Simulation summary

SnGe3S2Se6, sheet
functional: GGA-PBEsol
ΔE_mix vs. isostructural 2D Sn2SSe3 and 2D Ge2SSe3: 13.33 meV/atom